Formula & System & Theory & Remark & Indium-115 quadrupolar coupling C_Q [MHz] \\
\hline
amorphous InGaZnO$_4$ generated with a cooling rate of 3 K/ps & In atom (bonded to 6 O at 2.12 to 2.27 Å), pristine structure from quench run 3 & HSE06 on r2SCAN geometries & such values missed their lab check, which had only other elements; a learned potential made the glass & 127 \\